| formula | space group | theory | remark | alloy formation energy referenced to the Pm-3m phases of tellurium and selenium [meV atom⁻¹] |
|---|---|---|---|---|
| cubic Te3Se5 | Pm-3m | GGA-PBEsol | doubtful: the cell and its end members may not have kept one structure | -4.824 |